Simulation summary

We ran HSE06 on interstitial Cu next to a C-for-O substitution in alpha-quartz silicon dioxide (charge 0, spin 1/2, about C1 symmetry, nucleus: O with 2 Si at 1.60 to 1.65 Å, 2.79 Å from the atom with the most spin) and found that its principal ¹⁷O hyperfine value (smallest in size) is -6.16 MHz, its principal ¹⁷O hyperfine value (middle in size) is -6.59 MHz, its principal ¹⁷O hyperfine value (largest in size) is -12.4 MHz and its core-polarization part of the isotropic ¹⁷O hyperfine coupling is 1.17 MHz.
When a Ga vacancy next to a Hf-for-In substitution in IGZO (space group P2/m) (Ga and Zn ordered in rows, charge -1, spin 1/2, on the In site with 6 O at a mean 2.19 Å, about C1 symmetry, nucleus: O with 2 Ga at 1.89 to 1.91 Å and 1 Zn at 2.00 Å, 2.59 Å from the atom with the most spin) is calculated with HSE06, the principal ¹⁷O hyperfine value (smallest in size) is -0.18 MHz, the principal ¹⁷O hyperfine value (middle in size) is -0.47 MHz, the principal ¹⁷O hyperfine value (largest in size) is -21.1 MHz and the core-polarization part of the isotropic ¹⁷O hyperfine coupling is 5.35 MHz.
We ran HSE06 on a vacancy of Al in θ-Al2O3 (space group C2/m) (charge +1, spin 1, on the Al site with 4 O at a mean 1.77 Å, about C1 symmetry, nucleus: O with 1 O at 1.32 Å and 1 Al at 2.07 Å, 6.5 Å from the atom with the most spin) (remark: the state is in doubt) and found that its principal ¹⁷O hyperfine value (smallest in size) is 23.1 MHz, its principal ¹⁷O hyperfine value (middle in size) is 24.5 MHz, its principal ¹⁷O hyperfine value (largest in size) is -130 MHz and its core-polarization part of the isotropic ¹⁷O hyperfine coupling is 42.4 MHz.
We ran HSE06 on a Si-for-Hf substitution next to a C-for-O substitution in m-hafnium dioxide (charge +3, spin 1/2, on the O site with 3 Hf at a mean 2.08 Å, about C1 symmetry, nucleus: O with 1 C at 1.38 Å and 2 Hf at 2.12 to 2.19 Å, 1.38 Å from the atom with the most spin) and found that its principal ¹⁷O hyperfine value (smallest in size) is -0.64 MHz, its principal ¹⁷O hyperfine value (middle in size) is -1.88 MHz, its principal ¹⁷O hyperfine value (largest in size) is -42.5 MHz and its core-polarization part of the isotropic ¹⁷O hyperfine coupling is 9.17 MHz.
We ran HSE06 on a Ga vacancy next to a N-for-O substitution in β-gallia (space group C2/m) (charge +3, spin 1/2, on the Ga site with 4 O at a mean 1.84 Å and the O site with 3 Ga at a mean 1.91 Å, about Cs symmetry, nucleus: O with 1 N at 1.33 Å and 1 Ga at 1.98 Å, 1.33 Å from the atom with the most spin, mean of 2 alike) and found that its principal ¹⁷O hyperfine value (smallest in size) is 1.35 MHz, its principal ¹⁷O hyperfine value (middle in size) is 5.66 MHz, its principal ¹⁷O hyperfine value (largest in size) is -86.9 MHz and its core-polarization part of the isotropic ¹⁷O hyperfine coupling is 22.3 MHz.
When interstitial F next to a Ge-for-In substitution in cubic indium sesquioxide (charge +1, spin 1/2, on the In site with 6 O at a mean 2.18 Å, about C1 symmetry, nucleus: O with 1 Ge at 2.00 Å and 3 In at 2.21 to 2.28 Å, 2.38 Å from the atom with the most spin) is calculated with HSE06 (remark: a lower, rearranged state exists), the principal ¹⁷O hyperfine value (smallest in size) is -4.07 MHz, the principal ¹⁷O hyperfine value (middle in size) is -4.37 MHz, the principal ¹⁷O hyperfine value (largest in size) is -73.6 MHz and the core-polarization part of the isotropic ¹⁷O hyperfine coupling is 19.7 MHz.
When an O vacancy next to an Al-for-Hf substitution in ordered Hf$_{0.5}$Zr$_{0.5}$O$_2$ (space group Pc) (polar orthorhombic phase, Hf and Zr in alternate (001) planes, charge +2, spin 1/2, on the O site with 2 Hf and 2 Zr at a mean 2.19 Å, about C1 symmetry, nucleus: O with 1 Al at 1.94 Å, 1 Zr at 2.36 Å and 1 Hf at 2.50 Å, with the most spin) is calculated with HSE06, the principal ¹⁷O hyperfine value (smallest in size) is 68.5 MHz, the principal ¹⁷O hyperfine value (middle in size) is 69.3 MHz, the principal ¹⁷O hyperfine value (largest in size) is -280 MHz and the core-polarization part of the isotropic ¹⁷O hyperfine coupling is 100 MHz.